Calculated properties

At the HISS level, 4Ha-TaSe2 shows a density of electronic states g(E) within roughly 0.4 eV on either side of the Fermi level of 0.536 states/eV per atom.
According to DFT-r2SCAN, the SrIrCuZn(11-20) surface in R3m (film 10.7 angstroms in thickness) has a calculated band-gap energy of 0.0 eV.
At the DFT-PBEsol level, Fe2Pt2Ni3 in C2/m shows a density of electronic states g(E) within roughly 0.2 eV on either side of the Fermi level of 0.970 states/eV per atom, a spin polarisation in the vicinity of the Fermi level of -57.05 % and a maximum atom-resolved spin moment of 2.772 Bohr magnetons.
At the DFT-PBEsol level, Cd4FeOTe3Se in P1 shows a calculated band-gap energy of 0.0 eV.